Simulation summary

compound & system & functional & remark & initial-state Zn 1s binding energy relative to the average for zinc in the defect-free film [eV] & initial-state Zn 1s core-level binding energy shift relative to the same atom in the defect-free structure [eV] \\
\hline
amorphous InGaZnO$_4$ cooled from the melt at 270 K/ps & Zn atom (bonded to 5 O; to 6 O without the defect; 3.58 Å from the defect) at an O vacancy (charge +2; the missing O was bonded to 3 In and 1 Zn; nearest metals In at 1.8 Å, Zn at 2.2 Å, In at 2.4 Å, In at 2.6 Å and Zn at 3.3 Å) & r2SCAN meta-GGA & not checked against measurements; a learned potential made the glass; includes a lasting rearrangement of the glass; without the cell's charged background, about 0.2 eV higher per unit of positive charge; with the core hole its sign may differ & 0.14 & 0.32 \\